Y5Zn2Bi (I4/mcm, No. 140), neutral vacancy on the Zn sublattice, periodic cell with 32 atoms / HISS / DOS near EF (about ±0.4 eV) 0.599 states/eV per atom
Ti5RhPd4 (P4/mmm, No. 123), W substitutional on Ti (site 3 of 3), site fraction 1/20 / DFT (r2SCAN) / DOS near EF (about ±0.4 eV) 1.094 states/eV per atom
GeSi5C6 (Cm, No. 8), Al substitutional on Si (site 4 of 5), with 4% aluminum / HSE06+D3(BJ) / DOS near EF (about ±0.4 eV) 0.054 states/eV per atom
TaWS2Se2 (P3m1), neutral S-on-W antisite, 24-atom cell / rev-vdW-DF2 / DOS near EF (about ±0.4 eV) 0.552 states/eV per atom